When the reaction MoF* + H* → Mo* + HF* on Mo(110) is calculated with rev-vdW-DF2 (remark: this method missed its lab check; the saddle is only one stage's, and another may be higher; DFT didn't follow the whole path), the transition-state energy relative to the separately adsorbed reactants is 1.85 eV.

When the surface step CH3C(O)2CHC(CH3)O* + O* → CH3C(O)2CHC(CH2)O* + OH* on the (10-15) face of ruthenium is calculated with RPBE//rev-vdW-DF2, the transition-state energy relative to the separately adsorbed reactants is 1.27 eV.